DFT results

Formula, Space group, Method, Result
CeMnSe3, "P2_1/m, #11", r2SCAN, minimum Mn–Se interatomic distance 2.57 Å; minimum Ce–Se interatomic distance 2.91 Å
FePtCu, P21/m, r2SCAN, minimum Fe–Pt interatomic distance 2.57 Å; distance between nearest copper atoms 2.58 Å
Cr2SbTe6, P-31m, r²SCAN+rVV10, minimum Cr–Te interatomic distance 2.74 Å; minimum Sb–Te interatomic distance 3.00 Å
Na2Cu(CO3)(PO4), "P2_1/m, #11", r2SCAN, minimum C–O interatomic distance 1.24 Å; minimum P–O interatomic distance 1.53 Å; minimum Cu–O interatomic distance 1.98 Å; minimum Na–O interatomic distance 2.26 Å
La6MgGe2, "Immm, #71", r2SCAN, distance between nearest germanium atoms 2.54 Å; minimum La–Ge interatomic distance 3.08 Å; minimum La–Mg interatomic distance 3.37 Å
CaCu5Si2, "Immm, #71", r2SCAN, minimum Cu–Si interatomic distance 2.28 Å; minimum Ca–Si interatomic distance 2.98 Å
La4Cu6MgS10, "P-1, #2", r2SCAN, minimum Cu–S interatomic distance 2.26 Å; minimum Mg–S interatomic distance 2.58 Å; minimum La–S interatomic distance 2.88 Å
TaNbWMn, P4mm, r2SCAN, minimum Nb–Mn interatomic distance 2.69 Å; minimum Ta–Mn interatomic distance 2.69 Å; minimum Nb–W interatomic distance 2.76 Å
Ti10Al3Sb3, P-62m, r2SCAN, distance between nearest titanium atoms 2.55 Å; minimum Ti–Al interatomic distance 2.69 Å; minimum Ti–Sb interatomic distance 2.74 Å
Ag3ZnCl6, "Cmc2_1, #36", r2SCAN, minimum Zn–Cl interatomic distance 2.23 Å; minimum Ag–Cl interatomic distance 2.47 Å
MnSeO3, "Pnma, #62", r²SCAN+U, minimum Se–O interatomic distance 1.72 Å; minimum Mn–O interatomic distance 2.17 Å
Y5Ru2Sn, "I4/mcm, #140", r2SCAN, minimum Y–Ru interatomic distance 2.85 Å; minimum Y–Sn interatomic distance 3.30 Å
CoNi3Rh, "C2/c, #15", r2SCAN, minimum Co–Ni interatomic distance 2.48 Å; distance between nearest nickel atoms 2.48 Å; minimum Co–Rh interatomic distance 2.51 Å
Cs2ZrBr4Cl2, C2/m, r²SCAN+rVV10, minimum Zr–Cl interatomic distance 2.47 Å; minimum Zr–Br interatomic distance 2.64 Å; minimum Cs–Br interatomic distance 3.69 Å
Ba2ZnSc(BO3)3, "P-1, #2", r2SCAN, minimum B–O interatomic distance 1.37 Å; minimum Zn–O interatomic distance 1.92 Å; minimum Sc–O interatomic distance 2.07 Å; minimum Ba–O interatomic distance 2.67 Å
Rb2NaAcCl6, "P2_1/c, #14", r²SCAN+rVV10, minimum Na–Cl interatomic distance 2.75 Å; minimum Ac–Cl interatomic distance 2.86 Å; minimum Rb–Cl interatomic distance 3.27 Å
BaSbO2At, Cmcm, r²SCAN+rVV10, minimum Sb–O interatomic distance 2.11 Å; minimum Ba–O interatomic distance 2.71 Å; minimum Ba–At interatomic distance 3.55 Å
Ca3Rh6Sn5, "Pmmn, #59", r2SCAN, minimum Rh–Sn interatomic distance 2.59 Å; minimum Ca–Rh interatomic distance 3.12 Å
Rb2Au2PaTe4, "C2/m, #12", r²SCAN+rVV10, minimum Au–Te interatomic distance 2.69 Å; minimum Pa–Te interatomic distance 3.14 Å; minimum Rb–Te interatomic distance 3.68 Å
Cs2CuCdBr6, "I4/mmm, #139", r²SCAN+U+rVV10, minimum Cu–Br interatomic distance 2.45 Å; minimum Cd–Br interatomic distance 2.58 Å; minimum Cs–Br interatomic distance 3.76 Å
V2Se3, C2/c, r2SCAN, minimum V–Se interatomic distance 2.49 Å
NaCuAsO4, "P2_1/c, #14", r2SCAN, minimum As–O interatomic distance 1.67 Å; minimum Cu–O interatomic distance 1.90 Å; minimum Na–O interatomic distance 2.31 Å
Ca2RuIrGe2, Ibam, r2SCAN, minimum Ru–Ge interatomic distance 2.47 Å; minimum Ir–Ge interatomic distance 2.52 Å; minimum Ca–Ir interatomic distance 3.01 Å
ScZrF6, "Fm-3m, #225", r2SCAN, minimum Sc–F interatomic distance 2.05 Å; minimum Zr–F interatomic distance 2.08 Å